cubic mercuric fluoride, (110) face, 21.5 Å thin film by PBEsol → computed minimum vertical band gap 0.891 eV
Hg2 Te3 Zn1 [P3m1], (112̄0) face, 9.0 Å thin film by LDA → computed minimum vertical band gap 0.857 eV
Bi1 Li1 Sr1 [P4/nmm], (100) face, 9.6 Å thin film by HSE06 → computed minimum vertical band gap 0.740 eV
Bi2 O6 U1 [P3̄m1] by HSEsol → computed minimum vertical band gap 3.229 eV
Br2 Li4 N1 Na1 [R3̄m], (112̄0) face, 3.8 Å thin film by HSE12s → computed minimum vertical band gap 2.099 eV
Al3 As1 Sb2 [P6₃mc], (101̄0) face, 7.3 Å thin film by HSEsol → computed minimum vertical band gap 1.474 eV
RbO4I [I41/a], (001) surface, 6.5 Å film by HSEsol → computed minimum vertical band gap 4.884 eV
ordered Ga₀.₂₅Al₀.₇₅P₀.₂₅Sb₀.₇₅ [R3m], (112̄0) face, 4.2 Å thin film by HSE03+SOC → computed minimum vertical band gap 2.139 eV